First-principles data

diamond cubic silicon in Fd3̄m, substitutional tellurium impurity complexed with a substitutional tin impurity, charge +1, spin 1/2, about C3v symmetry, nucleus: Te with 3 Si at 2.62 to 2.63 Å and 1 Sn at 2.83 Å, part of the defect, 2.62 Å from the atom with the most spin; r²SCAN on HSE06 geometries (remark: probably depends on the cell's size; the isotropic part lacks core polarization; in a test radical the isotropic part was over 25% off the all-electron value); isotropic ¹²⁵Te hyperfine coupling a: -2979 MHz; anisotropic ¹²⁵Te hyperfine constant b (A∥ = a + 2b): -21.1 MHz